| Crystal | Symmetry | System | Functional | Remark | Result |
|---|---|---|---|---|---|
| Ni3InC | R-3m | N(C), site fraction 1/7 | r2SCAN meta-GGA | - | energy of substitution -0.35 eV |
| NiCu8 | I4/mmm | - | GGA-PBEsol | - | elastic constant C33 222.7 GPa; elastic constant C44 104.9 GPa; Poisson's ratio (Voigt–Reuss–Hill average) 0.331; polycrystalline P-wave velocity 5.325 km s⁻¹; v_t (polycrystal) 2.678 km s⁻¹; Debye temperature from elastic wave velocities 399.9 K |
| TiRhPdGa | I-4m2 | Pb substituting for Ga, 1 in 8 | HSE06 hybrid DFT | - | density of states N(E) averaged over approximately E_F ± 0.4 eV 0.402 states/eV per atom |
| Sn2Ge5C | Pm | neutral Va(Sn) (next to 3 Ge and 1 Sn), 32-site supercell, all Δμ = 0 relative to the elemental phases | HSE06 hybrid DFT | doubtful: it includes the strain energy of another functional's geometry | energy of formation 1.00 eV |